Computed values

TaN/o-Hf0.5Zr0.5O2/TaN stack in short circuit ((001)-oriented Pca2_1 film, Ta-terminated (111) electrodes), 8 cation planes thick, ordered alloy, rock-salt TaN strained to fit the film, abrupt single-domain model, polarization counted from cubic fluorite, with 1/2 N added for each outermost cation at its top interface, polarized away from the top interface, at the interface that the polarization points toward / r2SCAN+rVV10 (remark: not checked against measurements; an electrode reconstructed) / areal density of contacts between oxygen in the film and tantalum in the electrode 10.1 per nm² / minimum distance between O in the film and Ta in the electrode 2.00 Å / average O–Ta contact length (O in the film, Ta in the electrode) 2.13 Å / areal density of contacts between zirconium in the film and tantalum in the electrode 15.1 per nm² / minimum distance between Zr in the film and Ta in the electrode 2.90 Å / average Zr–Ta contact length (Zr in the film, Ta in the electrode) 3.31 Å